Calculated properties

Calculations on thermal ALD of Mo on Mo(110) from Mo(PF3)6, then O2, then CH3OH (doses: 10 Pa for 2 s then 100 Pa for 10 s then 100 Pa for 10 s, with 5 s purges) with a mean-field microkinetic model on optB88-vdW//rev-vdW-DF2 (worse than guessing on published processes) (remark: this model missed its lab check; saturation is unsure, as dense layers rebuild the surface; no growth of Mo; that may be false, as this functional puts deposition too far uphill) yield a net growth per cycle of molybdenum at a deposition temperature of 400 °C of 0.00 atoms/nm².
With a mean-field microkinetic model on RPBE//rev-vdW-DF2 (worse than guessing on published processes), we obtain for thermal-mode ALD of Mo₃Si, step 1 Mo(CO)₆, step 2 Si₃H₈, on the Si-terminated Mo₃Si(110) growth surface (doses: 10 Pa for 2 s then 100 Pa for 10 s, with 5 s purges) (remark: this model missed its lab check; growth from the precursor alone may be false; the model has no sink for the precursor's carbon, so any that stays limits growth; no growth of Mo3Si; that may be false, as this functional puts deposition too far uphill) a net growth per cycle of molybdenum at a deposition temperature of 400 °C of 0.00 atoms/nm² and a net growth per cycle of silicon at a deposition temperature of 400 °C of 0.00 atoms/nm².
With a mean-field microkinetic model on RPBE//rev-vdW-DF2 (worse than guessing on published processes), we obtain for thermal ALD of MoSi2 on Si-terminated tetragonal MoSi2(112) from MoH2Cp2, then Si2H6 (doses: 10 Pa for 2 s then 100 Pa for 10 s, with 5 s purges) (remark: this model missed its lab check; growth from the precursor alone may be false; the model has no sink for the precursor's carbon, so any that stays limits growth; saturation is unsure, as dense layers rebuild the surface; no growth of MoSi2; that may be false, as this functional puts deposition too far uphill) a net growth per cycle of molybdenum at a deposition temperature of 100 °C of 0.00 atoms/nm², a net growth per cycle of silicon at a deposition temperature of 100 °C of 0.00 atoms/nm², a net growth per cycle of molybdenum at a deposition temperature of 200 °C of 0.00 atoms/nm², a net growth per cycle of silicon at a deposition temperature of 200 °C of 0.00 atoms/nm², a net growth per cycle of molybdenum at a deposition temperature of 300 °C of 0.00 atoms/nm² and a net growth per cycle of silicon at a deposition temperature of 300 °C of 0.00 atoms/nm².